Simulation summary

Within r2SCAN+rVV10 with HSE06 band edges, Mg on Na's site in CsNaTe [P4/nmm] (in the growth that favours it most) (remark: further charges may be stable) is found to have a formation energy with Fermi level at valence band top (charge +1) of -1.72 eV and a formation energy with Fermi level at valence band top (charge -1) of 4.58 eV.